Computed values

r²SCAN run on Sr2La6Cu3IrO16 [C2/m] finished: effective density of valence states at 300 K = 5.1e+20 per cm³, distance to the next valence band of its spin = 0.09 eV, distance to the valence top of the other spin = 0.03 eV
r²SCAN run on Ba2NpO4 [I4/mmm] finished: effective density of valence states at 300 K = 1.1e+20 per cm³, distance to the next valence band of its spin = 0.02 eV, distance to the valence top of the other spin = 2.64 eV
r²SCAN run on MnRh5S8 [F-43m] finished: effective density of valence states at 300 K = 1.1e+20 per cm³, distance to the next valence band of its spin = 0.00 eV, distance to the valence top of the other spin = 0.03 eV
r²SCAN+U run on MnAl2Sb2(PO4)6 [P21/c] finished: effective density of valence states at 300 K = 7.8e+19 per cm³, distance to the next valence band of its spin = 0.04 eV, distance to the valence top of the other spin = 0.39 eV
r²SCAN+rVV10 run on Cs2AmBr6 [P-3m1] finished: effective density of valence states at 300 K = 3.1e+19 per cm³, distance to the next valence band of its spin = 0.32 eV, distance to the valence top of the other spin = 0.49 eV
r²SCAN+rVV10 run on RbMgNpBr6 [P-31c] finished: effective density of valence states at 300 K = 1.2e+21 per cm³, distance to the next valence band of its spin = 0.00 eV, distance to the valence top of the other spin = 2.06 eV
r²SCAN run on LiCr5Se8 [Cm] finished: effective density of valence states at 300 K = 2.3e+20 per cm³, distance to the next valence band of its spin = 0.00 eV, distance to the valence top of the other spin = 0.17 eV
r²SCAN+rVV10 run on Tl3GdBr6 [C2] finished: effective density of valence states at 300 K = 3.1e+19 per cm³, distance to the next valence band of its spin = 0.17 eV, distance to the valence top of the other spin = 0.06 eV